Calculated properties

rhombohedral ordered AlAs0.4Sb0.6 (space group R3m); GGA-PBEsol; reciprocal of the direction-averaged inverse hole effective mass 0.197 m₀; isotropic shear modulus μ (Hill approximation) 32.00 GPa; VRH Young's modulus 81.31 GPa; elastic stiffness constant C11 106.4 GPa; elastic stiffness constant C12 36.81 GPa
tetragonal BaCaSn (space group P4/nmm); r²SCAN; reciprocal of the direction-averaged inverse hole effective mass 0.348 m₀
triclinic BeAg2HfTe3Se (space group P1); r²SCAN; reciprocal of the direction-averaged inverse hole effective mass 0.639 m₀
trigonal CaInCrF6 (space group P312); DFT-LDA; reciprocal of the direction-averaged inverse hole effective mass 2.663 m₀; maximum local spin moment 2.699 μ_B
monoclinic Cd2Hg2SSe3 (space group Pm); r²SCAN (remark: doubtful: the gap is so narrow that the bands may be inverted); reciprocal of the direction-averaged inverse hole effective mass 0.118 m₀
monoclinic Cd3Al3SbAs2Se3 (space group Cm); DFT-LDA; reciprocal of the direction-averaged inverse hole effective mass 0.186 m₀
Li4SnSiS6 (space group Cm); r²SCAN (remark: doubtful); reciprocal of the direction-averaged inverse hole effective mass 1.545 m₀
trigonal Mg2HgZnS4 (space group P3m1); GGA-PBEsol; reciprocal of the direction-averaged inverse hole effective mass 0.419 m₀; isotropic shear modulus μ (Hill approximation) 19.40 GPa; VRH Young's modulus 52.69 GPa; elastic stiffness constant C11 87.68 GPa; elastic stiffness constant C12 49.93 GPa
Pb4CdS3Se2 (space group I4mm); r²SCAN+SOC; reciprocal of the direction-averaged inverse hole effective mass 0.270 m₀
rhombohedral Mg4ZnSe2Te3 (space group R3m); GGA-PBEsol; reciprocal of the direction-averaged inverse hole effective mass 0.430 m₀; isotropic shear modulus μ (Hill approximation) 13.37 GPa; VRH Young's modulus 36.20 GPa; elastic stiffness constant C11 61.36 GPa; elastic stiffness constant C12 30.43 GPa
rhombohedral CsNO3 (space group R3m); GGA-PBEsol (remark: doubtful); reciprocal of the direction-averaged inverse hole effective mass 7.542 m₀
monoclinic Rb2TeBr4I2 (space group C2/m); r²SCAN; reciprocal of the direction-averaged inverse hole effective mass 1.162 m₀
rhombohedral ordered K0.2Na0.8I (space group R-3m); GGA-PBEsol; reciprocal of the direction-averaged inverse hole effective mass 0.856 m₀; isotropic shear modulus μ (Hill approximation) 8.39 GPa; VRH Young's modulus 21.42 GPa; elastic stiffness constant C11 25.94 GPa; elastic stiffness constant C12 9.51 GPa
GaScAl3N5 (space group P1); DFT-LDA (remark: doubtful); reciprocal of the direction-averaged inverse hole effective mass 2.299 m₀
hexagonal FrScS2 (space group P6_3/mmc); GGA-PBEsol; reciprocal of the direction-averaged inverse hole effective mass 0.490 m₀; isotropic shear modulus μ (Hill approximation) 30.46 GPa; VRH Young's modulus 76.22 GPa; elastic stiffness constant C11 88.62 GPa; elastic stiffness constant C12 30.60 GPa
tetragonal ReAlGe (space group P4/nmm); r²SCAN-L (remark: doubtful); reciprocal of the direction-averaged inverse hole effective mass 0.255 m₀
tetragonal Ga5P2AsSb2 (space group I-4m2); r²SCAN+SOC; reciprocal of the direction-averaged inverse hole effective mass 0.110 m₀
monoclinic ZnPb2Br5Cl (space group Cm); GGA-PBEsol; reciprocal of the direction-averaged inverse hole effective mass 0.937 m₀; isotropic shear modulus μ (Hill approximation) 7.79 GPa; VRH Young's modulus 20.20 GPa; Voigt-Reuss-Hill Poisson ratio ν_VRH 0.296; isotropic aggregate VP 2.174 km/s
orthorhombic Cs2Li4BiSb (space group Pmm2); r²SCAN+D4 (remark: doubtful); reciprocal of the direction-averaged inverse hole effective mass 0.342 m₀
tetragonal MgBe4SSe4 (space group I-4m2); r²SCAN (remark: doubtful); reciprocal of the direction-averaged inverse hole effective mass 0.566 m₀
trigonal SrTiV2O8 (space group P-3m1); r²SCAN (remark: doubtful); reciprocal of the direction-averaged inverse hole effective mass 2.081 m₀
rhombohedral InGa5NP4As (space group R3); r²SCAN; reciprocal of the direction-averaged inverse hole effective mass 0.241 m₀; highest Γ-point phonon frequency of the simulation cell 508.4 1/cm; mixing enthalpy with respect to R3 In6NP4As and R3 Ga6NP4As 2.598 meV/atom
trigonal InAl5As4Sb2 (space group P3m1); LAK (remark: doubtful: the gap is so narrow that the bands may be inverted); reciprocal of the direction-averaged inverse hole effective mass 0.251 m₀
tetragonal K2AgNbO4 (space group I-4); MVS (remark: doubtful); reciprocal of the direction-averaged inverse hole effective mass 5.691 m₀
orthorhombic MgZnSn2O6 (space group Imm2); r²SCAN+D3(BJ) (remark: doubtful); reciprocal of the direction-averaged inverse hole effective mass 1.362 m₀
triclinic Na2InAlSe3S (space group P1); GGA-PBEsol; reciprocal of the direction-averaged inverse hole effective mass 0.593 m₀; isotropic shear modulus μ (Hill approximation) 8.52 GPa; VRH Young's modulus 23.14 GPa; highest Γ-point phonon frequency of the simulation cell 422.5 1/cm; mixing enthalpy with respect to I-4 Na2InAlSe4 and I-4 Na2InAlS4 0.645 meV/atom; Voigt-Reuss-Hill Poisson ratio ν_VRH 0.358
trigonal ScInAlN3 (space group P3m1); vdW-DF-cx (remark: doubtful); reciprocal of the direction-averaged inverse hole effective mass 0.688 m₀
monoclinic Sr2As2O2Te2Se (space group C2/m); r²SCAN; reciprocal of the direction-averaged inverse hole effective mass 0.258 m₀; highest Γ-point phonon frequency of the simulation cell 663.5 1/cm
monoclinic Ba2CuAgO3 (space group Cm); r²SCAN (remark: doubtful); reciprocal of the direction-averaged inverse hole effective mass 3.778 m₀
tetragonal MgZnSi2P4 (space group I-4); r²SCAN+D3(BJ); reciprocal of the direction-averaged inverse hole effective mass 0.332 m₀
MgCu2Se2 (space group R-3m); r²SCAN; reciprocal of the direction-averaged inverse hole effective mass 0.554 m₀
tetragonal Na2InGaSe4 (space group I-4); r²SCAN; reciprocal of the direction-averaged inverse hole effective mass 0.557 m₀; highest Γ-point phonon frequency of the simulation cell 247.8 1/cm; mixing enthalpy with respect to I-42d NaGaSe2 and I-42d NaInSe2 1.892 meV/atom